First-principles data

According to RPA@r2SCAN, face-centered cubic molybdenum has a ΔE vs. BCC of 454.8 meV per atom.